According to DFT-r2SCAN, an O atom (bonded to 2 Ga and 1 Zn; 3.74 Å from the defect) at an O vacancy holding one H (charge +1; as H on metal; the missing O was bonded to 2 Ga and 1 Zn; nearest metals Ga at 1.8 Å, Zn at 1.8 Å, Ga at 2.9 Å, Zn at 3.8 Å and Ga at 3.9 Å) in InGaZnO4 (amorphous) (remark: not checked against measurements; a learned potential made the glass; without the cell's charged background, about 0.2 eV higher per unit of positive charge; with the core hole its sign may differ) has an O 1s BE shift (initial state only) vs. mean O BE of the defect-free film of 0.54 eV and an initial-state O 1s core-level shift (CLS) from the same atom's binding energy in the pristine structure of -0.15 eV.

At the DFT-r2SCAN level, an O atom (bonded to 2 In and 1 Ga; 1.65 Å from the defect) at interstitial H (charge -1; as a hydroxyl; nearest metals In at 2.6 Å, In at 2.6 Å, In at 2.7 Å, Ga at 2.8 Å and Ga at 2.9 Å) in amorphous indium gallium oxide with an atomic In:Ga ratio of 3:1 (remark: not checked against measurements; a learned potential made the glass; it may ionize in a larger cell; metals trap two of the electrons, and in HSE06 such forms are almost never as stable as charge +1; without the cell's charged background, about 0.2 eV higher per unit of positive charge; with the core hole its sign may differ) shows an O 1s BE shift (initial state only) vs. mean O BE of the defect-free film of 0.17 eV and an initial-state O 1s core-level shift (CLS) from the same atom's binding energy in the pristine structure of 0.49 eV.

At the DFT-r2SCAN level, an O atom (bonded to 2 Ga and 2 Zn; 3.13 Å from the defect) at an O vacancy (charge 0; the missing O was bonded to 1 Ga and 3 Zn; nearest metals Zn at 2.1 Å, Zn at 2.1 Å, Zn at 2.5 Å, Ga at 2.6 Å and Ga at 3.1 Å) in In-Ga-Zn oxide (amorphous, 1:3:6 metal atomic ratio) (remark: not checked against measurements; a learned potential made the glass; with the core hole its sign may differ) shows an O 1s BE shift (initial state only) vs. mean O BE of the defect-free film of 0.03 eV and an initial-state O 1s core-level shift (CLS) from the same atom's binding energy in the pristine structure of -0.37 eV.

At the DFT-r2SCAN level, an O atom (bonded to 1 In and 3 Zn; 2.46 Å from the defect) at an O vacancy holding two H (charge 0; as two H on metals; the missing O was bonded to 1 In, 2 Ga and 1 Zn; nearest metals Ga at 1.8 Å, Ga at 2.1 Å, In at 2.1 Å, Zn at 2.6 Å and Zn at 3.6 Å) in In-Ga-Zn oxide (amorphous, 1:2:1 metal atomic ratio) (remark: not checked against measurements; a learned potential made the glass; with the core hole its sign may differ) shows an O 1s BE shift (initial state only) vs. mean O BE of the defect-free film of -0.06 eV and an initial-state O 1s core-level shift (CLS) from the same atom's binding energy in the pristine structure of 0.05 eV.

At the DFT-r2SCAN level, an O atom (bonded to 3 In and 1 Zn; 3.36 Å from the defect) at an O vacancy (charge 0; the missing O was bonded to 2 In and 2 Zn; nearest metals In at 1.8 Å, In at 2.2 Å, Zn at 2.4 Å, Zn at 3.0 Å and Zn at 3.4 Å) in amorphous In-Ga-Zn oxide (In:Ga:Zn = 1:1:4) (remark: not checked against measurements; a learned potential made the glass; it may ionize in a larger cell; with the core hole its sign may differ) shows an O 1s BE shift (initial state only) vs. mean O BE of the defect-free film of -0.23 eV and an initial-state O 1s core-level shift (CLS) from the same atom's binding energy in the pristine structure of 0.09 eV.

At the DFT-r2SCAN level, an O atom (neighbours Ga at 1.91 Å (which has 5 O), In at 2.23 Å (6 O), In at 2.47 Å (6 O), In at 2.50 Å (6 O), In at 2.52 Å (5 O); 2.79 Å from the defect) at interstitial H (charge -1; as H on metal; nearest metals In at 1.8 Å, In at 2.2 Å, Ga at 2.3 Å, In at 2.6 Å and Ga at 3.5 Å) in amorphous indium gallium oxide with an atomic In:Ga ratio of 2:1 (remark: not checked against measurements; a learned potential made the glass; usually not the lowest form at this charge; without the cell's charged background, about 0.2 eV higher per unit of positive charge; with the core hole its sign may differ) shows an O 1s BE shift (initial state only) vs. mean O BE of the defect-free film of -0.10 eV and an initial-state O 1s core-level shift (CLS) from the same atom's binding energy in the pristine structure of -0.41 eV.

According to DFT-r2SCAN, an O atom (bonded to 3 In; 3.10 Å from the defect) at interstitial H (charge -1; as H on metal; nearest metals Zn at 1.6 Å, In at 1.8 Å, In at 3.2 Å, In at 3.4 Å and Ga at 3.5 Å) in In-Ga-Zn oxide (amorphous, 2:1:1 metal atomic ratio) (remark: not checked against measurements; a learned potential made the glass; usually not the lowest form at this charge; includes a lasting rearrangement of the glass; without the cell's charged background, about 0.2 eV higher per unit of positive charge; with the core hole its sign may differ) has an O 1s BE shift (initial state only) vs. mean O BE of the defect-free film of -0.06 eV and an initial-state O 1s core-level shift (CLS) from the same atom's binding energy in the pristine structure of 0.27 eV.

According to DFT-r2SCAN, an O atom (bonded to 1 Ga and 3 Zn; 3.58 Å from the defect) at interstitial H (charge +1; as a hydroxyl; nearest metals Ga at 2.4 Å, Zn at 2.4 Å, Zn at 2.4 Å, Zn at 2.7 Å and Zn at 2.9 Å) in amorphous gallium zinc oxide with an atomic Ga:Zn ratio of 1:2 (remark: not checked against measurements; a learned potential made the glass; includes a lasting rearrangement of the glass; without the cell's charged background, about 0.2 eV higher per unit of positive charge; with the core hole its sign may differ) has an O 1s BE shift (initial state only) vs. mean O BE of the defect-free film of 0.21 eV and an initial-state O 1s core-level shift (CLS) from the same atom's binding energy in the pristine structure of 0.35 eV.

At the DFT-r2SCAN level, an O atom (bonded to 3 In and 1 Zn; 2.82 Å from the defect) at an O vacancy (charge 0; the missing O was bonded to 2 In and 1 Zn; nearest metals In at 1.7 Å, In at 1.9 Å, Zn at 2.1 Å, In at 3.4 Å and In at 3.5 Å) in amorphous In-Ga-Zn oxide (In:Ga:Zn = 10:1:1) (remark: not checked against measurements; a learned potential made the glass; it may ionize in a larger cell; with the core hole its sign may differ) shows an O 1s BE shift (initial state only) vs. mean O BE of the defect-free film of -0.13 eV and an initial-state O 1s core-level shift (CLS) from the same atom's binding energy in the pristine structure of 0.30 eV.

At the DFT-r2SCAN level, an O atom (bonded to 1 In, 1 Ga and 2 Zn; 3.67 Å from the defect) at interstitial H (charge -1; as a hydroxyl; nearest metals Ga at 2.3 Å, Zn at 2.6 Å, Ga at 2.7 Å, Zn at 2.9 Å and Zn at 3.3 Å) in In-Ga-Zn oxide (amorphous, 1:3:2 metal atomic ratio) (remark: not checked against measurements; a learned potential made the glass; metals trap two of the electrons, and in HSE06 such forms are almost never as stable as charge +1; without the cell's charged background, about 0.2 eV higher per unit of positive charge; with the core hole its sign may differ) shows an O 1s BE shift (initial state only) vs. mean O BE of the defect-free film of 0.66 eV and an initial-state O 1s core-level shift (CLS) from the same atom's binding energy in the pristine structure of 0.20 eV.

At the DFT-r2SCAN level, an O atom (bonded to 2 In, 1 Ga and 1 Zn; 3.55 Å from the defect) at interstitial H (charge -1; as a hydroxyl; nearest metals Zn at 2.3 Å, Zn at 2.5 Å, In at 2.8 Å, In at 2.8 Å and Zn at 2.9 Å) in In-Ga-Zn oxide (amorphous, 3:1:2 metal atomic ratio) (remark: not checked against measurements; a learned potential made the glass; it may ionize in a larger cell; metals trap two of the electrons, and in HSE06 such forms are almost never as stable as charge +1; without the cell's charged background, about 0.2 eV higher per unit of positive charge; with the core hole its sign may differ) shows an O 1s BE shift (initial state only) vs. mean O BE of the defect-free film of 1.11 eV and an initial-state O 1s core-level shift (CLS) from the same atom's binding energy in the pristine structure of 0.09 eV.

At the DFT-r2SCAN level, an O atom (bonded to 1 In and 2 Ga; 3.05 Å from the defect) at an O vacancy holding two H (charge +2; as one H on metal and a hydroxyl; the missing O was bonded to 1 In, 1 Ga and 2 Zn; nearest metals In at 2.0 Å, Zn at 2.2 Å, Zn at 2.4 Å, Ga at 2.6 Å and Zn at 3.5 Å) in In-Ga-Zn oxide (amorphous, 1:1:2 metal atomic ratio) (remark: not checked against measurements; a learned potential made the glass; includes a lasting rearrangement of the glass; without the cell's charged background, about 0.2 eV higher per unit of positive charge; with the core hole its sign may differ) shows an O 1s BE shift (initial state only) vs. mean O BE of the defect-free film of 0.69 eV and an initial-state O 1s core-level shift (CLS) from the same atom's binding energy in the pristine structure of -0.09 eV.

According to DFT-r2SCAN, an O atom (bonded to 3 Ga; 2.24 Å from the defect) at an O vacancy holding two H (charge 0; as two H on metals; the missing O was bonded to 3 Ga; nearest metals Ga at 1.7 Å, Ga at 1.9 Å, Ga at 2.1 Å, Ga at 2.9 Å and Ga at 3.2 Å) in amorphous Ga2O3 (remark: not checked against measurements; a learned potential made the glass; with the core hole its sign may differ) has an O 1s BE shift (initial state only) vs. mean O BE of the defect-free film of 0.18 eV and an initial-state O 1s core-level shift (CLS) from the same atom's binding energy in the pristine structure of -0.23 eV.

According to DFT-r2SCAN, an O atom (bonded to 2 Ga and 1 Zn; 2.76 Å from the defect) at an O vacancy (charge +2; the missing O was bonded to 2 Ga and 2 Zn; nearest metals Ga at 1.8 Å, Zn at 2.3 Å, Zn at 2.6 Å, Ga at 2.6 Å and Zn at 3.0 Å) in amorphous gallium zinc oxide with an atomic Ga:Zn ratio of 2:1 (remark: not checked against measurements; a learned potential made the glass; includes a lasting rearrangement of the glass; without the cell's charged background, about 0.2 eV higher per unit of positive charge; with the core hole its sign may differ) has an O 1s BE shift (initial state only) vs. mean O BE of the defect-free film of 0.18 eV and an initial-state O 1s core-level shift (CLS) from the same atom's binding energy in the pristine structure of 0.11 eV.

According to DFT-r2SCAN, an O atom (bonded to 3 In; 3.24 Å from the defect) at an O vacancy (charge +2; the missing O was bonded to 4 In; nearest metals In at 2.2 Å, In at 2.5 Å, In at 2.9 Å, In at 3.0 Å and In at 3.6 Å) in In2O3 (amorphous) (remark: not checked against measurements; a learned potential made the glass; without the cell's charged background, about 0.2 eV higher per unit of positive charge; with the core hole its sign may differ) has an O 1s BE shift (initial state only) vs. mean O BE of the defect-free film of -0.34 eV and an initial-state O 1s core-level shift (CLS) from the same atom's binding energy in the pristine structure of -0.06 eV.

According to DFT-r2SCAN, an O atom (bonded to 3 In and 1 Zn; 3.39 Å from the defect) at interstitial H (charge -1; as a hydroxyl; nearest metals In at 2.6 Å, In at 2.6 Å, Zn at 2.7 Å, In at 2.7 Å and In at 2.9 Å) in amorphous indium zinc oxide with an atomic In:Zn ratio of 1:1 (remark: not checked against measurements; a learned potential made the glass; it may ionize in a larger cell; metals trap two of the electrons, and in HSE06 such forms are almost never as stable as charge +1; without the cell's charged background, about 0.2 eV higher per unit of positive charge; with the core hole its sign may differ) has an O 1s BE shift (initial state only) vs. mean O BE of the defect-free film of -0.01 eV and an initial-state O 1s core-level shift (CLS) from the same atom's binding energy in the pristine structure of -0.12 eV.

At the DFT-r2SCAN level, an O atom (bonded to 2 Ga and 1 Zn; to 2 Ga and 2 Zn without the defect; 2.39 Å from the defect) at interstitial H (charge -1; as a hydroxyl; nearest metals Ga at 2.4 Å, Zn at 2.4 Å, Zn at 2.7 Å, Zn at 3.1 Å and Zn at 3.2 Å) in amorphous gallium zinc oxide with an atomic Ga:Zn ratio of 1:1 (remark: not checked against measurements; a learned potential made the glass; metals trap two of the electrons, and in HSE06 such forms are almost never as stable as charge +1; includes a lasting rearrangement of the glass; without the cell's charged background, about 0.2 eV higher per unit of positive charge; with the core hole its sign may differ) shows an O 1s BE shift (initial state only) vs. mean O BE of the defect-free film of -0.13 eV and an initial-state O 1s core-level shift (CLS) from the same atom's binding energy in the pristine structure of -0.73 eV.

At the DFT-r2SCAN level, an O atom (bonded to 2 In and 1 Ga; 2.84 Å from the defect) at interstitial H (charge -1; as H on metal; nearest metals In at 1.9 Å, In at 2.1 Å, In at 3.0 Å, Zn at 3.3 Å and Ga at 3.6 Å) in amorphous In-Ga-Zn oxide (In:Ga:Zn = 4:2:3) (remark: not checked against measurements; a learned potential made the glass; usually not the lowest form at this charge; without the cell's charged background, about 0.2 eV higher per unit of positive charge; with the core hole its sign may differ) shows an O 1s BE shift (initial state only) vs. mean O BE of the defect-free film of -0.54 eV and an initial-state O 1s core-level shift (CLS) from the same atom's binding energy in the pristine structure of -0.18 eV.